According to BEEF-vdW, a neutral H_i center in ScVCr2O6 (R3, No. 146) (periodic cell with 40 atoms) has a net spin moment of the cell of 15 μB and a largest spin moment on one atom of 2.713 μB.
According to PBEsol, MgTaZnSn (P-1) has an elastic Debye temperature of 295.2 K.
According to BEEF-vdW, the (10-10) Y3NiIn2Ga3 surface (P-62m, No. 189) (6.1 Å slab) has a work function of 3.7 eV.
According to HSE06, FeCo5Zn2 (I4/mmm, No. 139) (remark: doubtful: it includes the strain energy of another functional's geometry) has a formation energy of -0.1 eV per atom.